| Crystal | Symmetry | Theory | Remark | net spin moment [μ_B/atom] |
|---|---|---|---|---|
| UAu2Bi7 | P-3m1, no. 164 | r²SCAN | - | 0.00 |
| KZn4P3 | P4/mmm | r2SCAN+rVV10 | - | 0.00 |
| Bi3O3SF | Cmc2_1, no. 36 | r2SCAN+rVV10 | - | 0.00 |
| Ti3Sb | I4/mcm | PBE | - | 0.00 |
| TlI2 | P-3m1 | r2SCAN+rVV10 | - | 0.00 |
| SrY2S4 | Pnma, no. 62 | r2SCANh | - | 0.00 |
| LiCo2H2 | P-3m1, no. 164 | PBEsol | the magnetic order is undecided | 0.00 |
| KB3H8 | Cmcm, no. 63 | r²SCAN | - | 0.00 |
| CaCO3 | P3_221, no. 154 | r²SCAN | - | 0.00 |
| Li6BN3 | R-3m, no. 166 | HSE06 | - | 0.00 |
| ScAl(BO3)2 | R-3, no. 148 | r²SCAN | - | 0.00 |
| CuH4BO4Cl | P4/n | r2SCAN+rVV10 | the magnetic order is undecided | 0.00 |
| PtS2O7 | Pnc2, no. 30 | r2SCAN+rVV10 | - | 0.00 |
| CaMgC | P4/nmm, no. 129 | r²SCAN | - | 0.00 |
| Mg2HfO4 | Imma, no. 74 | r2SCAN+U | - | 0.00 |
| KNbWO6 | P3, no. 143 | r²SCAN | - | 0.00 |